DFT results

formula	case	method	remark	quadrupole coupling C_Q of ¹⁷O [MHz]
amorphous InGaZnO4 of low density (4.75 g/cm³)	O atom (bonded to 1 In, 1 Ga and 1 Zn; to 2 In, 1 Ga and 1 Zn without the defect; 3.03 Å from the defect) at interstitial H (charge +1; as a hydroxyl; nearest metals Ga at 2.5 Å, Ga at 2.5 Å, Zn at 2.6 Å, In at 2.9 Å and In at 3.2 Å)	LAK on r2SCAN geometries	such values missed their lab check; a learned potential made the glass; the structure isn't a minimum in HSE06	3.40